DFT results

| Crystal | Symmetry | Method | Result |
|---|---|---|---|
| Y2Ir4ZnSn3 | P-4m2, #115 | r2SCAN | mean Bader charge (Y) 1.85 e; mean Bader charge (Ir) -1.35 e; mean Bader charge (Zn) 0.32 e; mean Bader charge (Sn) 0.47 e |
| NaBi(CO3)2 | C2/c, #15 | r2SCAN | mean Bader charge (Na) 0.91 e; mean Bader charge (Bi) 2.09 e; mean Bader charge (C) 2.35 e; mean Bader charge (O) -1.28 e |
| Sc4NiRh2Pd | R-3m, #166 | r2SCAN | mean Bader charge (Sc) 1.56 e; mean Bader charge (Ni) -1.21 e; mean Bader charge (Rh) -1.80 e; mean Bader charge (Pd) -1.42 e |
| GeVF4 | Pmn2_1, #31 | r2SCAN+U | mean Bader charge (Ge) 1.56 e; mean Bader charge (V) 1.64 e; mean Bader charge (F) -0.80 e |
| Sc5HfAl6 | Immm | r2SCAN | mean Bader charge (Sc) 1.27 e; mean Bader charge (Hf) 0.54 e; mean Bader charge (Al) -1.15 e |
| MgFe2Al9 | P6/mmm, #191 | r2SCAN | mean Bader charge (Mg) 1.39 e; mean Bader charge (Fe) -4.32 e; mean Bader charge (Al) 0.81 e |
| Na4Au2BiAs | Amm2, #38 | r2SCAN | mean Bader charge (Na) 0.82 e; mean Bader charge (Au) -0.64 e; mean Bader charge (Bi) -0.99 e; mean Bader charge (As) -0.99 e |
| La5Co2Cu | I4/mcm, #140 | r2SCAN | mean Bader charge (La) 0.86 e; mean Bader charge (Co) -1.43 e; mean Bader charge (Cu) -1.43 e |
| CaCrO(AsO4) | C2/c, #15 | r2SCAN+U | mean Bader charge (Ca) 1.64 e; mean Bader charge (Cr) 1.92 e; mean Bader charge (As) 2.81 e; mean Bader charge (O) -1.27 e |
| C12H18ClIrO | P-1, #2 | r2SCAN+rVV10 | mean Bader charge (Ir) 0.79 e; mean Bader charge (H) 0.04 e; mean Bader charge (C) 0.02 e; mean Bader charge (O) -1.22 e; mean Bader charge (Cl) -0.56 e |
| Na3LaNd2S6 | C2/m, #12 | r2SCAN+rVV10 | mean Bader charge (Na) 0.87 e; mean Bader charge (La) 1.90 e; mean Bader charge (Nd) 1.95 e; mean Bader charge (S) -1.40 e |
| ScAs3O9 | Cc, #9 | r2SCAN | mean Bader charge (Sc) 2.22 e; mean Bader charge (As) 2.88 e; mean Bader charge (O) -1.21 e |
| Pt3Zn3Ga | R-3m, #166 | r2SCAN | mean Bader charge (Pt) -0.86 e; mean Bader charge (Zn) 0.62 e; mean Bader charge (Ga) 0.73 e |
| BaZnMnF7 | P2_1/c, #14 | r2SCAN+U | mean Bader charge (Ba) 1.77 e; mean Bader charge (Zn) 1.52 e; mean Bader charge (Mn) 2.04 e; mean Bader charge (F) -0.76 e |
| CaMgS2 | Cmcm, #63 | r2SCAN | mean Bader charge (Ca) 1.51 e; mean Bader charge (Mg) 1.70 e; mean Bader charge (S) -1.60 e |
| Fr2LiCr3F12 | R-3m, #166 | r2SCAN+U | mean Bader charge (Fr) 0.96 e; mean Bader charge (Li) 0.93 e; mean Bader charge (Cr) 2.07 e; mean Bader charge (F) -0.75 e |
| NbPt6Zn | P4/mmm, #123 | r2SCAN | mean Bader charge (Nb) 1.76 e; mean Bader charge (Pt) -0.42 e; mean Bader charge (Zn) 0.76 e |
| LaIrBN | P4/nmm | r2SCAN | mean Bader charge (La) 1.79 e; mean Bader charge (Ir) -0.69 e; mean Bader charge (B) 0.88 e; mean Bader charge (N) -1.98 e |
| CaNi4Ag | F-43m, #216 | r2SCAN | mean Bader charge (Ca) 1.31 e; mean Bader charge (Ni) -0.28 e; mean Bader charge (Ag) -0.20 e |
| CH2N4 | P1, #1 | r2SCAN+rVV10 | mean Bader charge (C) 1.09 e; mean Bader charge (H) 0.39 e; mean Bader charge (N) -0.47 e |
| Rh4Sn3Ge | Pm, #6 | r2SCAN | mean Bader charge (Rh) -0.62 e; mean Bader charge (Sn) 0.70 e; mean Bader charge (Ge) 0.39 e |
| MgZn2(AsO4)2 | P2_1/c, #14 | r2SCAN | mean Bader charge (Mg) 1.79 e; mean Bader charge (Zn) 1.39 e; mean Bader charge (As) 2.85 e; mean Bader charge (O) -1.29 e |
| PaO2Br | Cmcm, #63 | r2SCAN+rVV10 | mean Bader charge (Pa) 2.95 e; mean Bader charge (O) -1.18 e; mean Bader charge (Br) -0.59 e |
| Fe2Co2Al | R-3m, #166 | r2SCAN | mean Bader charge (Fe) -0.02 e; mean Bader charge (Co) -0.86 e; mean Bader charge (Al) 1.76 e |